{"formula": "ZrS2", "sg": "Pca2_1", "experiment": "ZrS2 (hexagonal, P-3m1): formation enthalpy = -1.995 eV/atom (298 K)", "xc": "PBE", "remark": "doubtful: it includes the strain energy of another functional's geometry", "formation energy from the elements [eV atom⁻¹]": -1.46}
{"formula": "SnGe4STe4", "sg": "R3m", "xc": "PBE", "remark": "doubtful: it includes the strain energy of another functional's geometry", "formation energy from the elements [eV atom⁻¹]": -0.16}
{"formula": "Fe2Lu2O5", "sg": "Pbam", "xc": "PBE+U", "formation energy from the elements [eV atom⁻¹]": -2.69}
{"formula": "HgGa5", "sg": "P-6m2", "xc": "PET-MAD-S 1.6 (machine-learned potential)", "formation energy from the elements [eV atom⁻¹]": 0.17}
{"formula": "VTi2NaF11", "sg": "C2/m", "xc": "PBE+U", "formation energy from the elements [eV atom⁻¹]": -3.51}
{"formula": "AlGaPN", "sg": "Pmm2", "xc": "LDA", "formation energy from the elements [eV atom⁻¹]": -0.70}
{"formula": "NbTaN2", "sg": "Pc", "xc": "LAK", "remark": "doubtful: it includes the strain energy of another functional's geometry", "formation energy from the elements [eV atom⁻¹]": -1.13}
{"formula": "TiSiO4", "sg": "Cmmm", "xc": "LDA", "remark": "doubtful: it includes the strain energy of another functional's geometry", "formation energy from the elements [eV atom⁻¹]": -3.22}
{"formula": "Ag2TlAsO4", "sg": "I-42m", "xc": "SevenNet-l3i5 (machine-learned potential)", "formation energy from the elements [eV atom⁻¹]": -0.77}
{"formula": "Na3LiBr4", "sg": "P-43m", "xc": "PET-OMAD-S (machine-learned potential)", "formation energy from the elements [eV atom⁻¹]": -1.58}
{"formula": "NbLiBr3", "sg": "P6_3/mmc", "xc": "SevenNet-l3i5 (machine-learned potential)", "remark": "doubtful: it relaxed to a cell whose proportions differ from the given one's by over 8%", "formation energy from the elements [eV atom⁻¹]": -0.90}
{"formula": "In3PAs2", "sg": "Imm2", "xc": "MACE-MPA-0 (machine-learned potential)", "formation energy from the elements [eV atom⁻¹]": -0.25}
{"formula": "GeSi3O8", "sg": "P3m1", "xc": "MACE-MPA-0 (machine-learned potential)", "formation energy from the elements [eV atom⁻¹]": -2.64}
{"formula": "Ga3InSe4", "sg": "P3m1", "xc": "LDA", "remark": "doubtful: it includes the strain energy of another functional's geometry", "formation energy from the elements [eV atom⁻¹]": -0.53}
{"formula": "AlGaIn2Se6", "sg": "Cm", "xc": "LDA", "remark": "doubtful: it includes the strain energy of another functional's geometry", "formation energy from the elements [eV atom⁻¹]": -0.55}
{"formula": "AgScSTe", "sg": "P1", "xc": "PBE", "formation energy from the elements [eV atom⁻¹]": -0.88}
{"formula": "PtCoRu2Si8", "sg": "R3m", "xc": "PBE", "remark": "doubtful: it includes the strain energy of another functional's geometry", "formation energy from the elements [eV atom⁻¹]": -0.35}
{"formula": "Ni6PtRu", "sg": "Pmm2", "xc": "PET-OMat-S (machine-learned potential)", "formation energy from the elements [eV atom⁻¹]": 0.04}
{"formula": "Mn2FeSSe2", "sg": "P3m1", "xc": "LDA", "remark": "doubtful: it includes the strain energy of another functional's geometry", "formation energy from the elements [eV atom⁻¹]": -0.14}
{"formula": "VYMg2O6", "sg": "Cc", "xc": "r2SCAN+rVV10", "remark": "doubtful: it includes the strain energy of another functional's geometry", "formation energy from the elements [eV atom⁻¹]": -2.99}
{"formula": "MnHgF5", "sg": "P2_1/c", "xc": "PBE+U", "formation energy from the elements [eV atom⁻¹]": -2.29}
{"formula": "CdHgS2", "sg": "P3m1", "case": "P3m1 order with 17% unlike pairs", "xc": "TPSS", "remark": "doubtful: it includes the strain energy of another functional's geometry", "formation energy from the elements [eV atom⁻¹]": -0.34}
{"formula": "ZnC2Se2", "sg": "Pc", "xc": "PBEsol", "formation energy from the elements [eV atom⁻¹]": 0.82}
{"formula": "SnNiCuPd", "sg": "F-43m", "xc": "PBEsol", "formation energy from the elements [eV atom⁻¹]": -0.17}
{"formula": "SnMgSeTe", "sg": "P4/mmm", "xc": "PBE", "formation energy from the elements [eV atom⁻¹]": -0.61}
{"formula": "magnesite (MgCO3)", "sg": "R-3c", "experiment": "formation enthalpy = -1095.8 kJ/mol (magnesite, 298.15 K)", "xc": "MACE-MPA-0 (machine-learned potential)", "formation energy from the elements [eV atom⁻¹]": -2.22}
{"formula": "Co2ZnMgF10", "sg": "C2", "xc": "optB88-vdW", "formation energy from the elements [eV atom⁻¹]": -2.43}
{"formula": "WVTiN3", "sg": "P3m1", "xc": "PBE", "formation energy from the elements [eV atom⁻¹]": -0.88}
{"formula": "Mn2SeTe", "sg": "P3m1", "xc": "PBE", "remark": "not the ground state", "formation energy from the elements [eV atom⁻¹]": -0.20}
{"formula": "EuAlGe", "sg": "P-6m2", "xc": "MACE-MPA-0 (machine-learned potential)", "formation energy from the elements [eV atom⁻¹]": -0.56}
{"formula": "CSi5N8", "sg": "R-3m", "xc": "LDA", "remark": "doubtful: it includes the strain energy of another functional's geometry", "formation energy from the elements [eV atom⁻¹]": -0.81}
{"formula": "GaCu2AlO4", "sg": "P-3m1", "xc": "MACE-MPA-0 (machine-learned potential)", "formation energy from the elements [eV atom⁻¹]": -1.83}